Simulation summary

Ta(110) (clean surface), surface Ta atom (bonded to H and 10 Ta, and to P of the adsorbate; 0.1 Å above the adsorbate-free surface's top heavy atom; Ta-Ta 2.78 to 3.55 Å, Ta-adsorbate P 2.43 Å; one of 2 alike) beside reacted PH3 (split into P (on Ta) and 3 × H (on Ta)), adsorbate coverage of 0.81 per nm² by r2SCAN ΔSCF on r2SCAN+rVV10 geometries (remark: its lab check passed, but had no case like this; other products may be lower) -> Ta 4f7/2 binding energy (referenced to the Fermi level, calibrated to one measured line) 21.94 eV, binding energy offset of the tantalum 4f7/2 photoemission peak from the substrate's own peak 0.37 eV, initial-state term of ΔEB(Ta 4f7/2) relative to the substrate line 0.36 eV, final-state (screening) contribution to the Ta 4f7/2 binding energy shift from the substrate line 0.01 eV
regular As-As bond + F, near the Al₂O₃/GaAs(001) interface, As-terminated, at a depth of 1.0 Å in GaAs, measured from interface 1 between its upper As-terminated (001) face and Al₂O₃ by HISS (remark: one site in one model; the passivant doesn't stay bonded at the defect; the defect moves or rebonds away from this site; not checked against measurements) -> binding energy of F relative to a free F atom (positive if bound), charge state 0 before and after binding 4.55 eV
bixbyite In₂O₃ (Ia-3, no. 206), Ir_{In} center, charge +2, spin 1, on the In site with 6 O at a mean 2.18 Å, about Ci symmetry, nucleus: O with 1 Ir at 2.01 Å and 3 In at 2.23 to 2.28 Å, 2.01 Å from the atom with the most spin, mean of 2 alike by HSE06 -> isotropic hyperfine parameter a for ¹⁷O -1.20 MHz, anisotropic ¹⁷O hyperfine coupling constant b (A∥ = a + 2b) -3.56 MHz, quadrupolar coupling constant χ of oxygen-17 -5.22 MHz, electric field gradient asymmetry parameter 0.11, spin density integrated over the atom's Voronoi cell 0.033 electrons, PAW-sphere p spin population of the atom 0.019 electrons
MoN (Pnma), Cd migration by the vacancy mechanism, on Mo's site, paired with a vacancy of Mo, axes b < c < a by r²SCAN (remark: this method missed its lab check; the perfect host can distort, which makes this less sure; a structure wasn't relaxed in its final electronic state) -> diffusion activation energy at constant vacancy concentration 2.32 eV
C-decorated Σ3(110) twist GB in bcc-W, interstitial impurity, 4.69 impurity atoms per nm² by r2SCAN + Landauer transport (remark: this method missed its lab check on pure metals' clean boundaries; the functionals differ widely on the added resistance; may not be converged) -> solute-induced increase in specific grain boundary resistance -0.14 fΩ m², area-specific resistance 1.37 fΩ m², average electron reflection coefficient 52.4 %, specific Landauer conductance (per unit area) 0.3824 ×10¹⁵ S/m²
gallium nitride GaN, Li_{Ga}–Liᵢ center, lowest-energy configuration for each charge state by HSEsol (remark: not checked against measurements) -> relaxation volume at charge -1, Fermi level at the top of the valence band 3.7 Å³, relaxation volume for q = -1, EF at the CBM -2.2 Å³, rate of change of the formation energy with equibiaxial tensile strain in (001), charge -1, Fermi level at the top of the valence band -78 meV/%, dE_f/dε for uniaxial stress ∥ [100] (ε > 0 in tension, q = -1, EF = E_VBM, min. over orientations) -35 meV/%, maximum strain derivative of the defect formation energy over orientations, uniaxial tension along [100], charge state -1, Fermi level at the VBM -8 meV/%
In-Ga-Zn oxide (amorphous, 1:1:4 metal atomic ratio), Zn atom (bonded to 4 O at 1.93 to 2.01 Å), sample 6, generated by quenching, no defect introduced by r2SCAN with semicore states (remark: such values missed their lab check; a learned potential made the glass) -> QCC C_Q for Zn-67 15.4 MHz
(Bi, Na) co-doped SrTiO₃ perovskite (1 Bi and 1 Na on Sr sites per 8 f.u.), stress-free P1 cell, most stable ordering found, pseudocubic frame with a ≤ b ≤ c by PBEsol (remark: not checked against measurements; functionals give different space groups; omits the quantum motion that keeps real SrTiO3 non-polar; includes local shifts around the defects) -> average polar displacement of Ti along a 0.063 Å, average b-axis polar displacement of titanium atoms 0.061 Å, mean polar off-centring of titanium along the c axis 0.116 Å